Simulation summary

formula; case; functional; remark; result
GeSe2 glass; one Cl2 molecule, static, min.-energy site, 1 cell, d(center–nearest atom) = 3.47 Å in pristine glass, min. contact d(Cl···Se) = 2.85 Å; r2SCAN+rVV10; "a learned potential made the glass; for the intact gas, which may also react with the glass"; "rigid-host harmonic ω_max of the guest 370 1/cm; 2nd highest guest harmonic frequency in the frozen-host approximation 140 1/cm; rigid-host harmonic frequency ω of guest mode 3 (in descending order of frequency) 120 1/cm; 4th largest harmonic wavenumber of the guest species with the host immobilized 90 1/cm; 5th largest harmonic wavenumber of the guest species with the host immobilized 70 1/cm; 6th largest harmonic wavenumber of the guest species with the host immobilized 50 1/cm"
amorphous Ta2O5; one triplet O2 molecule, at one cell's lowest site, centred 2.45 Å from the nearest atom of the undisturbed glass, closest contact O to O 2.60 Å, at rest; r2SCAN+rVV10; "a learned potential made the glass; the search can miss sites where the gas takes an electron or reacts"; "rigid-host harmonic ω_max of the guest 1620 1/cm; 2nd highest guest harmonic frequency in the frozen-host approximation 230 1/cm; rigid-host harmonic frequency ω of guest mode 3 (in descending order of frequency) 150 1/cm; 4th largest harmonic wavenumber of the guest species with the host immobilized 140 1/cm; 5th largest harmonic wavenumber of the guest species with the host immobilized 130 1/cm; 6th largest harmonic wavenumber of the guest species with the host immobilized 100 1/cm"
LaAlO3 glass; one He atom, static, min.-energy site, 1 cell, d(center–nearest atom) = 2.49 Å in pristine glass, min. contact d(He···O) = 2.57 Å; r2SCAN+rVV10; "a learned potential made the glass; a lower site may be missing"; "rigid-host harmonic ω_max of the guest 340 1/cm; 2nd highest guest harmonic frequency in the frozen-host approximation 300 1/cm; rigid-host harmonic frequency ω of guest mode 3 (in descending order of frequency) 230 1/cm"
amorphous ZrSiO4; one triplet O2 molecule, at one cell's bottleneck, in a ring of 1 Zr, 5 Si and 6 O atoms, centred 1.55 Å from the nearest atom of the undisturbed glass, closest contact O to Zr 2.33 Å, at the transition state; r2SCAN+rVV10; "a learned potential made the glass; the search can miss sites where the gas takes an electron or reacts; a lower path may be missing"; "rigid-host harmonic ω_max of the guest 1480 1/cm; 2nd highest guest harmonic frequency in the frozen-host approximation 350 1/cm; rigid-host harmonic frequency ω of guest mode 3 (in descending order of frequency) 310 1/cm; 4th largest harmonic wavenumber of the guest species with the host immobilized 290 1/cm; 5th largest harmonic wavenumber of the guest species with the host immobilized 260 1/cm"
Sc2O3 glass; one Ne atom, at the top of the barrier in one periodic cell's bottleneck, closest contact 2.31 Å between Ne of the gas and Sc of the glass, opening centred 2.14 Å from the nearest atom of the undisturbed structure; r2SCAN+rVV10; "a learned potential made the glass; bonds of the glass change; the gas only turns or shifts at the saddle"; "rigid-host harmonic ω_max of the guest 330 1/cm; 2nd highest guest harmonic frequency in the frozen-host approximation 240 1/cm"